Simulation summary

Crystal & Space group & Theory & Remark & Static dielectric constant \\
\hline
alamosite (PbSiO₃) & - & PBEsol & - & 15 \\
RuSrO₃ & P2₁/m & PBEsol & doubtful & 17 \\
Cu₂MgSiS₄ & I-42m & N12 & - & 8 \\
WTiK₂N₄ & I-4 & PBEsol & - & 16 \\